Computed values

At the HSE06 + spin-orbit coupling level, the GaSb0.9375As0.0625/Al0.75In0.25As heterojunction on AlAs0.375Sb0.625(001) shows a CBO (Al0.75In0.25As relative to GaSb0.9375As0.0625) of 0.0343 eV, a VBO (GaSb0.9375As0.0625 relative to Al0.75In0.25As) of 0.943 eV, a theoretical bandgap of GaSb0.9375As0.0625 of 0.638 eV and a theoretical bandgap of Al0.75In0.25As of 1.61 eV.

At the HSE06 + spin-orbit coupling level, the In0.875Ga0.125As0.4375P0.5625/In0.3125Al0.6875As0.9375P0.0625 heterojunction on InP(001) shows a CBO (In0.3125Al0.6875As0.9375P0.0625 relative to In0.875Ga0.125As0.4375P0.5625) of 0.711 eV, a VBO (In0.875Ga0.125As0.4375P0.5625 relative to In0.3125Al0.6875As0.9375P0.0625) of 0.0816 eV, a theoretical bandgap of In0.875Ga0.125As0.4375P0.5625 of 0.939 eV and a theoretical bandgap of In0.3125Al0.6875As0.9375P0.0625 of 1.73 eV.